{"compound": "intermetallic Sc2RhPd(110) surface", "space_group": "P4/mmm", "system": "4.5 Å thick film", "method": "vdW-DF-cx", "computed band gap [eV]": 0.00}
{"compound": "tantalum niobium vanadium nitride (TaNb2VN4)", "space_group": "P3m1", "system": "(11-20) facet, 4.3 Å thick film", "method": "DFT (PBEsol)", "computed band gap [eV]": 0.00}
{"compound": "magnesium vanadium oxide (Mg4VO5)", "space_group": "I4/m", "system": "(001) facet, 8.5 Å thick film", "method": "N12-SX", "remark": "not the ground state", "computed band gap [eV]": 1.31}
{"compound": "S2SbSc4", "space_group": "Cmcm", "method": "TPSS", "computed band gap [eV]": 0.00}